First-principles data

compound	symmetry	case	functional	result
BaAg₂PtAu	I4mm, no. 107	in the unit cell of BaMg₂PtAu	r²SCAN+SOC	density of states within about 0.2 eV of the Fermi energy 0.346 states/eV per atom
Zr₂PdNi₃Al₂	P3m1, no. 156	-	DFT-PBEsol	density of states within about 0.2 eV of the Fermi energy 0.671 states/eV per atom; shear modulus (VRH average) 60.44 GPa; Young's modulus E in the Hill approximation 161.2 GPa; C11 248.7 GPa; C12 128.3 GPa; C13 112.6 GPa
Zr₆CuIn	Pm3̄, no. 200	-	r²SCAN+SOC	density of states within about 0.2 eV of the Fermi energy 0.875 states/eV per atom
Hf₂CN	Pnnm, no. 58	-	WC	density of states within about 0.2 eV of the Fermi energy 0.322 states/eV per atom